Simulation summary

| Compound | Symmetry | Method | Result |
|---|---|---|---|
| LaPdGa2Al | I-4m2, #119 | r2SCAN meta-GGA | interband ε2 (0.5 eV) 49; interband ε2 (0.75 eV) 36; interband ε2 (1 eV) 27; interband ε2 (1.25 eV) 20; interband ε2 (1.5 eV) 19; interband ε2 (2 eV) 16 |
| La2YSb2 | P4/mbm, #127 | r²SCAN+rVV10 | volume 31.5 Å³ per atom |
| ordered Hf3In0.5Al0.5 | P4/mmm, #123 | r2SCAN meta-GGA | volume 20.8 Å³ per atom |
| Pd4PtAu7 | P-3m1, #164 | r2SCAN meta-GGA | unscreened plasma energy of free electrons 6.24 eV; lowest plasmon 23.47 eV; plasmonic quality −ε1/ε2 at 633 nm 0.64; sunlight absorbed by an opaque piece 31 %; daylight through a 10 nm film 28 %; width of hyperbolic range 0.00 eV |
| RuP3 | P-1 | r2SCAN meta-GGA | electron density of states mass 1.4 m_e; effective density of conduction states at 300 K 4.3e+19 per cm³; distance to the next conduction band 0.36 eV; hole mass 1.7 m_e; hole density of states mass 2.2 m_e; effective density of valence states at 300 K 8.1e+19 per cm³ |
| SrNi2In3 | Cmcm | r2SCAN meta-GGA | mean interband ε2 from 800 to 2500 nm 26 |
| Sc2HfGaC | P4/mmm, #123 | r2SCAN meta-GGA | absorption of a small sphere in water (400 to 700 nm) 8.5 μm²/μm³; absorption of a small sphere in water (700 to 1350 nm) 1.8 μm²/μm³ |
| Cs2RbMg3H9 | R-3m, #166 | r2SCAN meta-GGA | energy above hull 4 meV/atom; cohesive energy 2.22 eV/atom; density 2.97 g/cm³ |
| C12H10Ho2O16 | P-1 | r²SCAN+rVV10 | formation energy -1.29 eV per atom |
| Ti4AuGeN2 | P-6m2, #187 | r2SCAN meta-GGA | electrons per atom (filled shells, Ti 3d) 2.7; band centre from the Fermi level (filled shells, Ti 3d) -2.81 eV; electrons per atom (filled shells, Au 5d) 9.6; band centre from the Fermi level (filled shells, Au 5d) -4.93 eV; electrons per atom (filled shells, Ge 4s) 1.5; band centre from the Fermi level (filled shells, Ge 4s) -9.20 eV |
| RbCaCeCl6 | P-31c | r²SCAN+U | magnetisation 0.037 T |
| Y2Au2Bi | P4/mbm | r²SCAN+rVV10 | interband ε2 (0.5 eV) 35; interband ε2 (0.75 eV) 39; interband ε2 (1 eV) 41; interband ε2 (1.25 eV) 32; interband ε2 (1.5 eV) 28; interband ε2 (2 eV) 20 |
| La2Ni4CuP3 | P-4m2 | r2SCAN meta-GGA | formation energy -0.91 eV per atom |
| Pd8GeTe2 | C2/m, #12 | HSE06 hybrid DFT | computed band gap with spin-orbit coupling 0.00 eV |
| ZrCo4Al | F-43m | r2SCAN meta-GGA | interband ε2 (0.5 eV) 91; interband ε2 (0.75 eV) 58; interband ε2 (1 eV) 53; interband ε2 (1.25 eV) 38; interband ε2 (1.5 eV) 28; interband ε2 (2 eV) 22 |
| Cs2RbH3 | P-3m1 | r²SCAN+rVV10 | nearest neighbours (Rb–H) 3.00 Å; nearest neighbours (Cs–H) 3.12 Å |